First-principles data

[PET-OMat-S (machine-learned potential)] GeSnO4 (Cmmm), In substituting for Ge, 1 in 4: substitution energy = 1.9 eV
[SevenNet-l3i5 (machine-learned potential)] Mg3NH3 (Pm-3m, #221), Cu dopant on a Mg site (Cu_{Mg}), sublattice concentration 1/12: substitution energy = 2.2 eV
[GGA-PBEsol] Ge3Si3N8 (R3, #146), C dopant on a N site (C_{N}) (next to 3 Si), sublattice concentration 1/16: substitution energy = 3.0 eV
[r²SCAN] Ac2O2BrCl (P4mm), Se substituting for Cl, 1 in 4: substitution energy = 3.1 eV
[AM05] hawleyite (cadmium monosulfide), Se dopant on a S site (Se_{S}), sublattice concentration 1/16: substitution energy = 0.1 eV
[DFT-LDA] GeSb2Se2Te2, As dopant on a Te site (As_{Te}) (site 1 of 2) in a sheet, sublattice concentration 1/8 (remark: doubtful: it includes the strain energy of another functional's geometry): substitution energy = 0.5 eV
[r²SCAN] iron triantimonide skutterudite, Ni dopant on a Fe site (Ni_{Fe}), sublattice concentration 1/8 (remark: doubtful: it includes the strain energy of another functional's geometry): substitution energy = -1.2 eV
[MS2] CaPd3O4 (Pm-3n, #223), F dopant on an O site (F_{O}), sublattice concentration 1/16 (remark: doubtful: it includes the strain energy of another functional's geometry): substitution energy = 0.5 eV
[SevenNet-l3i5 (machine-learned potential)] SnSiC2 (P3m1, #156), Al dopant on a Sn site (Al_{Sn}) (site 1 of 3), sublattice concentration 1/9: substitution energy = -1.5 eV
[PBE+D3(BJ)] Li2PbGeSe4 (I-4, #82), Sn dopant on a Pb site (Sn_{Pb}), sublattice concentration 1/4 (remark: doubtful: it includes the strain energy of another functional's geometry): substitution energy = 0.3 eV
[PET-OMat-S+D3(BJ) (machine-learned potential)] CdI2-type hafnium(IV) sulfide, N dopant on a S site (N_{S}), sublattice concentration 1/18: substitution energy = 1.3 eV
[GGA-PBEsol] wurtzite AlAs (P63mc), Te substituting for As, 1 in 18 (remark: doubtful): substitution energy = 1.2 eV